Calculated properties

| Compound | Symmetry | System | Theory | Remark | Result |
|---|---|---|---|---|---|
| BaAl2Ga2 | I4/mmm | 1 + 1 superlattice | WC | - | density of states within about 0.4 eV of the Fermi energy 0.300 states/eV per atom |
| Mo3Ir | Pm-3n | - | r2SCAN | - | density of states within about 0.4 eV of the Fermi energy 1.012 states/eV per atom |
| rock-salt HfC | Fm-3m | - | PBEsol | - | density of states within about 0.4 eV of the Fermi energy 0.150 states/eV per atom |
| Hf2ZrSnH8 | R-3m | 1 + 1 superlattice | LDA | - | density of states within about 0.4 eV of the Fermi energy 0.276 states/eV per atom |
| CsKNa2Au4 | Pmmm | 2 + 2 superlattice | PBEsol | doubtful: the k-mesh, or the interpolation on it, may be too coarse | density of states within about 0.4 eV of the Fermi energy 0.135 states/eV per atom |
| A15 Mo3Si | Pm-3n | - | LDA | - | density of states within about 0.4 eV of the Fermi energy 0.441 states/eV per atom |
| FePtNi2 | Pmm2 | - | LAK | - | density of states within about 0.4 eV of the Fermi energy 0.538 states/eV per atom; spin polarization around the Fermi energy -60.09 %; highest spin moment of any atom 3.396 μB |
| PtRuNi2Si2Ge2 | Pm | 1 + 1 superlattice | revPBE | - | density of states within about 0.4 eV of the Fermi energy 0.361 states/eV per atom |
| YAuSn | P63mc | - | r²SCAN+rVV10 | doubtful | density of states within about 0.4 eV of the Fermi energy 0.136 states/eV per atom |
| PtPdTe2Se2 | P2/m | 1 + 1 superlattice | PBE | - | density of states within about 0.4 eV of the Fermi energy 0.403 states/eV per atom |
| Pb2GeSn | P3m1 | - | rSCAN | - | density of states within about 0.4 eV of the Fermi energy 0.234 states/eV per atom |
| Ti2PdZn | P4/mmm | - | PBEsol | - | density of states within about 0.4 eV of the Fermi energy 1.092 states/eV per atom |
| ZrSnSe4 | P2/m | - | PBE+D3(BJ) | doubtful | density of states within about 0.4 eV of the Fermi energy 0.247 states/eV per atom |
| HfCrN2 | P-3m1 | - | r2SCAN | - | density of states within about 0.4 eV of the Fermi energy 0.251 states/eV per atom; spin polarization around the Fermi energy 22.36 %; highest spin moment of any atom 2.560 μB |
| Re3Ga | I4/mmm | - | SCAN | - | density of states within about 0.4 eV of the Fermi energy 0.904 states/eV per atom |
| ZrMoGe2Si2 | Amm2 | - | PBE+SOC | - | density of states within about 0.4 eV of the Fermi energy 0.410 states/eV per atom |
| Hf4CN | Cmmm | 1 + 1 superlattice | r2SCAN | - | density of states within about 0.4 eV of the Fermi energy 0.422 states/eV per atom |
| Li4Hf2TaV | Pmm2 | 1 + 1 superlattice | PBEsol | - | density of states within about 0.4 eV of the Fermi energy 0.785 states/eV per atom |
| Mn2Ni2SeSTe2 | P3m1 | 1 + 1 superlattice | AM05 | - | density of states within about 0.4 eV of the Fermi energy 0.646 states/eV per atom; spin polarization around the Fermi energy 6.40 %; highest spin moment of any atom 3.352 μB |
| RuCoZnGe | F-43m | - | PBE | - | density of states within about 0.4 eV of the Fermi energy 0.474 states/eV per atom |
| Al2MnNi | P4/mmm | - | PBE+D2 | - | density of states within about 0.4 eV of the Fermi energy 0.490 states/eV per atom; spin polarization around the Fermi energy -17.32 %; highest spin moment of any atom 2.213 μB |
| Nb3Hg | Pm-3n | - | LDA | - | density of states within about 0.4 eV of the Fermi energy 1.252 states/eV per atom |
| ZrN | P63/mmc | - | WC | - | density of states within about 0.4 eV of the Fermi energy 0.263 states/eV per atom |
| VSiC2 | P63mc | - | LDA | - | density of states within about 0.4 eV of the Fermi energy 0.556 states/eV per atom |
| InNaO | P4/mmm | - | LDA | - | density of states within about 0.4 eV of the Fermi energy 0.238 states/eV per atom |
| CoAgCu2 | I4/mmm | - | PBEsol | not the ground state | density of states within about 0.4 eV of the Fermi energy 1.031 states/eV per atom; spin polarization around the Fermi energy -72.12 %; highest spin moment of any atom 1.474 μB |
| AlGaNP | Pm | 3 + 3 superlattice | LDA | - | density of states within about 0.4 eV of the Fermi energy 0.075 states/eV per atom |
| Li2AgBi | F-43m | - | revTPSS | - | density of states within about 0.4 eV of the Fermi energy 0.099 states/eV per atom |
| CrFeCN | P-6m2 | 3 + 3 superlattice | BLYP | - | density of states within about 0.4 eV of the Fermi energy 0.779 states/eV per atom; spin polarization around the Fermi energy 5.28 %; highest spin moment of any atom 2.130 μB |
| AuAgIn2 | Pmma | - | PBE+D3(BJ) | - | density of states within about 0.4 eV of the Fermi energy 0.381 states/eV per atom |
| PdCoGeSi | Pm | - | r2SCAN | - | density of states within about 0.4 eV of the Fermi energy 0.333 states/eV per atom |
| LaYRh2As2 | Imm2 | 1 + 1 superlattice | r2SCAN | - | density of states within about 0.4 eV of the Fermi energy 0.506 states/eV per atom |